Simulation summary

bixbyite In2O3 [Ia-3], Pd on In's site, charge 0, spin 1/2, on the In site with 6 O at a mean 2.18 Å, about Ci symmetry, nucleus: In with 6 O at 2.13 to 2.23 Å, 3.32 Å from the atom with the most spin, mean of 2 alike / PBEsol on HSE06 geometries (remark: rough, as it's sensitive to the k-mesh; the isotropic part lacks core polarization) / isotropic ¹¹⁵In hyperfine coupling a -10.3 MHz / axial ¹¹⁵In hyperfine coupling b (A∥ = a + 2b) 0.15 MHz
zincblende indium(III) phosphide, H interstitial complexed with a Si-for-In substitution (H_i–Si_In), charge +1, spin 1/2, about C3v symmetry, nucleus: In with 4 P at 2.54 to 2.55 Å, 2.55 Å from the atom with the most spin, mean of 3 alike / PBEsol on HSE06 geometries (remark: this charge is never the stable one; the isotropic part lacks core polarization) / isotropic ¹¹⁵In hyperfine coupling a -31.6 MHz / axial ¹¹⁵In hyperfine coupling b (A∥ = a + 2b) -0.73 MHz